crystal & symmetry & system & experimental value & method & result \\
\hline
RbCoF6 & R-3m & on the lattice of RbIrF6 & - & HSEsol & largest spin moment on one atom 1.668 μB \\
BaNiZnBr6 & P312 & - & - & PBEsol+SOC & largest spin moment on one atom 1.368 μB; largest orbital moment on one atom, in size 0.111 μB \\
HfCrSi2C4 & P3m1 & lattice fixed to that of HfTaSi2C4 & - & r2SCAN meta-GGA & largest spin moment on one atom 2.062 μB \\
GdGa3O6 & R3 & - & - & r2SCANh & largest spin moment on one atom 6.917 μB; energy of mixing from Ga2O3 and Gd2O3 in the R-3c structure 51.62 meV/atom \\
In2MnZnF6 & Fm-3m & -2% biaxial strain parallel to (110) & - & OFR2 & largest spin moment on one atom 4.559 μB \\
ilmenite TiFeO3 & R-3 & - & ordered moment = 4 μB (ilmenite, for Fe) & HSE06 hybrid DFT & largest spin moment on one atom 3.594 μB \\
CoPtBr6 & R-3 & - & - & HSE06 hybrid DFT & largest spin moment on one atom 2.693 μB \\
Sr2RuCdO6 & C2/m & - & - & HSE06 hybrid DFT & largest spin moment on one atom 1.186 μB \\